Calculated properties

crystal, space group, system, functional, remark, result
rhombohedral ordered Mg0.5Zn0.5Te0.5Se0.5, R3m, -, DFT-HSE06, -, calculated minimum vertical gap between the valence and conduction bands 2.14 eV; calculated E_g^SOC 1.84 eV; ρ 4.43 g cm⁻³; decomposition energy ΔE_d (compound minus competing phases) 8 meV atom⁻¹
monoclinic Cd7Sb2Te4, C2/c, (110) surface, r²SCAN+rVV10, perhaps lowered by a distortion, E_surf 0.4 J/m^2